S-doped Mo Σ3(112) GB (substitution at the open site, 2-fold cell) by PET-MAD (a learned potential) -> segregation energy per defect -0.86 eV, grain boundary energy (GBE) 0.0200 J m⁻², volume expansion per unit boundary area 0.541 Å
Cu Σ3(112) grain boundary with O at interstitial site 3 (2-fold supercell) by PET-MAD (a learned potential) -> segregation energy per defect -0.83 eV, volume expansion per unit boundary area 0.446 Å
O-decorated (20-23) grain boundary of Ru (interstitial site no. 3) by r2SCAN (on a learned potential's structure, grain ang: 16, mesh ang: 32) -> segregation energy per defect -0.9 eV
Ru (10-15) GB with C interstitials at sites 1 and 3 by r2SCAN (on a learned potential's structure, mesh ang: 32) -> segregation energy per defect -1.26 eV